According to r2SCAN, lithium beryllium aluminum fluoride (LiBe$_{2}$AlF$_{8}$) in C2/m has a density of 2.61 g/cm³, an energy above competing phases of 52 meV/atom and a cohesive energy of 5.18 eV/atom. According to HSE06, HgSe in R-3c has a theoretical band gap of 2.23 eV. Experiment gives HgSe (F-43m) a band gap of 0.0 eV (zero-gap material). According to r2SCAN, intermetallic HgIn$_{6}$Bi$_{2}$ in R$\bar{3}$m has a volume of 28.2 Å³/atom. According to r2SCAN+U, SrMn(PO$_{4}$)$_{2}$ in C2/m has a largest atomic moment of 2.54 μB, a magnetisation of 0.00 T and a lead of parallel spins over the best other order of -5 meV per magnetic atom. According to r2SCAN+rVV10 fit to orders, gadolinium bismuth oxide (GdBi$_{3}$O$_{6}$) in P2/c (transition: Néel) has a Curie-Weiss temperature by the fit to orders of -4 K. At the r2SCAN+rVV10 level, MgSn2O5 in Cm shows an energy of formation of -2.05 eV/atom. At the PBE level, Ta$_{3}$Ni$_{3}$B$_{2}$P in P$\bar{6}$ shows a density of 12.08 g/cm³, an energy above competing phases of 90 meV/atom, a cohesive energy of 6.66 eV/atom and a states at Fermi level of 0.72 per eV per atom. At the r2SCAN level, lanthanum yttrium osmium phosphide (LaYOs$_{4}$P$_{4}$) in Cmmm shows a volume of 17.0 Å³/atom. At the HSEsol level, K$_{4}$GeSe$_{4}$ in P$\bar{4}$3m shows an energy of formation of -1.02 eV/atom. At the r2SCAN+rVV10 level, TaTe$_{4}$I in P$\bar{1}$ shows a density of 6.93 g/cm³, an energy above competing phases of -15 meV/atom and a cohesive energy of 3.62 eV/atom. At the r2SCAN level, Bi$_{2}$InO$_{4}$I in P4/mmm shows a theoretical least direct gap of 2.37 eV. At the r2SCAN+rVV10 level, rubidium lithium scandium sulfide (RbLiSc$_{2}$S$_{4}$) in R$\bar{3}$m shows a net moment of 0.00 μB/atom. At the r2SCAN level, ThCoSn in P-62m shows a density of 10.80 g/cm³, an energy above competing phases of -3 meV/atom, a cohesive energy of 5.08 eV/atom and a states at Fermi level of 0.27 per eV per atom. According to r2SCAN, intermetallic Ba$_{2}$Pt$_{2}$In in C2/c (element: H) has a mean binding energy of H in the voids of 0.60 eV per atom, a swelling on filling with H of 25.3 %, a H atoms taken up per formula unit of 2 and an energy above rivals once filled with H of -17 meV per atom. At the r2SCAN level, barium copper cadmium sulfide (Ba$_{2}$Cu$_{2}$Cd$_{2}$S$_{5}$) in C2/m shows an energy of formation of -1.25 eV/atom. At the r2SCAN level, PbSiO3 in Pnma shows a theoretical band gap of 3.82 eV.